Computed values

compound & symmetry & case & method & binding energy for single-Ne insertion [eV] & relaxation volume of one Ne interstitial [Å3] & ΔM_tot of the cell on adding one Ne atom [Bohr magnetons] \\
\hline
FeCo10B3 & Fm-3m, No. 225 & neon at an interstitial site & r2SCAN meta-GGA & -3.07 & 6.5 & -0.22 \\
Ti2TaC2 & C2/c, No. 15 & neon at an interstitial site & r2SCAN meta-GGA & -4.32 & 10.3 & 0.00 \\
Pd8Cu2In & C2/m, No. 12 & neon at an interstitial site & r2SCAN meta-GGA & -4.77 & 20.7 & 0.00 \\
YHfN2 & R-3m & interstitial Ne & r2SCAN meta-GGA & -6.11 & 12.3 & 0.00 \\
Sc2GeN & P63/mmc, No. 194 & neon at an interstitial site & DFT (PBEsol) & -3.56 & 14.3 & 0.00 \\